According to r2SCAN on HSE06 geometries, the (Nb(Hf)–Zr(Hf)) defect complex in monoclinic hafnium oxide (P2_1/c, No. 14) (charge -1, spin 1, about C1 symmetry, nucleus: Zr with 7 O at 1.99 to 2.28 Å, part of the defect, 3.92 Å from the atom with the most spin) (remark: not checked against measurements) has a quadrupole coupling eQVzz/h of ⁹¹Zr of -30.4 MHz. According to DD-PBE0 on HSE06 geometries, the (F(O)–N(O)) defect complex in baddeleyite (zirconia) (charge -1, spin 1/2, on the O site with 4 Zr at a mean 2.21 Å and the O site with 3 Zr at a mean 2.09 Å, about C1 symmetry, nucleus: Zr with 6 O at 2.10 to 2.30 Å and 1 F at 2.18 Å, with the most spin) (remark: not checked against measurements) has a quadrupole coupling eQVzz/h of ⁹¹Zr of -19.4 MHz. According to hybrid DFT (HSE06), Mn(Hf) in ordered Hf0.5Zr0.5O2 (Pc, No. 7) (polar orthorhombic phase, Hf and Zr in alternate (001) planes, charge +1, spin 2, about C1 symmetry, nucleus: Zr with 7 O at 2.02 to 2.33 Å, 3.28 Å from the atom with the most spin) (remark: not checked against measurements; a state with opposed spins is lower; the ground state is unsure; the sign means little, as η is near 1) has a quadrupole coupling eQVzz/h of ⁹¹Zr of 26.1 MHz and a field-gradient asymmetry η of 0.91. According to r2SCAN on HSE06 geometries, the (Y(Al)–Zr(Al)) defect complex in aluminum nitride (charge -1, spin 1, about Cs symmetry, nucleus: Zr with 5 N at 2.10 to 2.79 Å, part of the defect and with the most spin) (remark: not checked against measurements; sensitive to the k-mesh) has a quadrupole coupling eQVzz/h of ⁹¹Zr of -29.5 MHz.